First-principles data

HSE predicts that CsLuS2O8 (space group P-3m1) has a theoretical smallest direct gap of 7.415 eV.

Experimentally, SnSe2 (trigonal, P-3m1) has a density of 6.01 g/cm³. r²SCAN gives SnSe2 (space group I4/mcm) a mass density of 5.915 g cm⁻³, an average nearest-neighbour interatomic distance of 2.635 angstrom, a unit cell dimension a of 6.414 angstrom, a lattice parameter c of 7.552 angstrom and a mean Sn-site bond distance (CN = 8) of 3.141 angstrom.

r2SCAN+D3(BJ) gives Nb2ZrTiS4Se4 (space group C2/m) a ΔE_f of -1.31 eV atom⁻¹.

Experimentally, unstrained AlP (F-43m) has a smallest direct gap of 3.62 eV. HSE predicts that wurtzite AlP (space group P6_3mc) (+0.8% biaxial strain in the (0001) plane) has a theoretical smallest direct gap of 3.112 eV.